[HSE06 hybrid DFT] rock-salt PbSe [Fm-3m, cubic], selenium 3d5/2 core state: binding energy relative to the valence band maximum = 52.62 eV